First-principles data

Formula & Case & Method & Remark & Relative energy (polar Pca2_1 phase = 0) [meV per formula unit] \\
\hline
Sn-doped m-ZrO2 (P21/c), 18.8 cat% Sn & fully relaxed, single Zr26Sn6O64 SQS & DFT-LDA & not checked against measurements & -24.5 \\
(La, F)-codoped Hf0.5Zr0.5O2 in the antipolar Pbca structure (12.5% cation and 6.25% anion substitution, respectively) & fully relaxed, single Hf14Zr14La4O60F4 SQS & r²SCAN & not checked against measurements & -1.3 \\
P21/c monoclinic phase of HfO2 with Lu dopants on 6.25% of cation sites and Nb co-dopants on 6.25% & fully relaxed, single Hf28Lu2Nb2O64 SQS & HSE06 on r2SCAN+rVV10 geometries & not checked against measurements & -63.5 \\
t-ZrO2 (space group P42/nmc) co-doped with 3.12% La and 3.12% Y on cation sites plus 1.56% compensating V_O per O site & fully relaxed, single Zr30LaYO63 SQS & GGA-PBEsol & the same calculation in r2SCAN+rVV10 missed its lab check & 1.9 \\
antipolar Pbca-Hf0.5Zr0.5O2 with 6.25% of the host cations replaced by iron and 1.56% of the oxygen sites left vacant to compensate & fully relaxed, single Hf15Zr15Fe2O63 SQS & r²SCAN & not checked against measurements & -6.0 \\
tetragonal P42/nmc Hf0.5Zr0.5O2 with Dy substituting 18.8% of the cation sites and charge-compensating vacancies on 4.69% of the O sites & fully relaxed, single Hf13Zr13Dy6O61 SQS & r2SCAN+rVV10 & this method missed its lab check; the polar phase is strongly distorted; a more distorted form of the stress-free polar phase is lower; the tetragonal cell is distorted, and is tetragonal only on average; nearer to cubic than to tetragonal & -75.4 \\
P21/c Hf0.5Zr0.5O2 with 9.38% of the cations replaced by Zn, charge-balanced by O vacancies at 4.69% site concentration & fully relaxed, single Zr15Hf14Zn3O61 SQS & GGA-PBEsol & not checked against measurements & -46.5 \\
monoclinic (P21/c) Hf0.5Zr0.5O2 with Gd on 6.25% of the cation sites, Ce on 3.12% of the cation sites and compensating vacancies on 1.56% of the O sites & stress-free, one quasi-random Zr15Hf14Gd2CeO63 cell & GGA-PBEsol & not checked against measurements & -34.4 \\
non-polar orthorhombic (Pbcn) Hf0.5Zr0.5O2 with Ti on 6.25% of the cation sites & stress-free, one quasi-random Hf15Zr15Ti2O64 cell & HSE06 on r2SCAN+rVV10 geometries & not checked against measurements & -1.7 \\
tetragonal P42/nmc ZrO2 with Zn substituting 9.38% of the cation sites and charge-compensating vacancies on 4.69% of the O sites & fully relaxed, single Zr29Zn3O61 SQS & GGA-PBEsol & the same calculation in r2SCAN+rVV10 missed its lab check; the tetragonal cell is distorted, and is tetragonal only on average & -50.3 \\
Al/Ge co-doped ZrO2 (12.5/6.25 cat.%, antipolar o-phase, Pbca) with 3.12% of its O sites vacant for charge balance & fully relaxed, single Zr26Al4Ge2O62 SQS & DFT-LDA & not checked against measurements; the polar phase is strongly distorted & -15.7 \\
P21/c HfO2 with 12.5% of the cations replaced by Er, charge-balanced by O vacancies at 3.12% site concentration & fully relaxed, single Hf28Er4O62 SQS & r2SCAN+rVV10 & not checked against measurements & -20.5 \\